compound & symmetry & case & theory & remark & r_min(Ga–O), charge state q = -3 [Å] & off-center distance of the Ga dopant, charge state -3 [Å] \\
\hline
hafnium zirconate & #4 & Zr-site Ga, ordered alloy & DFT-r2SCAN & this charge state isn't settled & 2.14 & 0.15 \\